First-principles data

When GaAl4N3O3 [Pmm2] is calculated with MS0, the mixing energy relative to Al5N3O3 and Ga5N3O3 in the Pmm2 structure is -40.91 meV atom⁻¹.